Calculated properties

| Compound | System | Functional | Remark | Result |
|---|---|---|---|---|
| clean Ru(0001) | reaction Ru(dmbd)(CO)3 → C9H9O3Ru* + H* (dissociative adsorption; dmbd = 2,3-dimethylbutadiene), 1.01 nm² cell | RPBE//r2SCAN+rVV10 | not checked against measurements; a further reaction gives a lower product; other bonds change too | reaction energy (from the separated reactants to the product) -0.78 eV |
| α-quartz SiO2(10-10) with 7.6 vicinal silanols per nm² | etch step (*O)3Si(OH) + HCl(g) → (*O)3SiCl + H2O(g) (HCl replacing OH), 1.31 nm² cell | RPBE//r2SCAN+rVV10 | not checked against measurements | adsorption energy before reaction (negative if bound) -0.04 eV; reaction energy (from the separated reactants to the separated products) 0.65 eV; reaction energy (from the separated reactants to the adsorbed products, before desorption) 0.47 eV; desorption energy of the gaseous product 0.19 eV |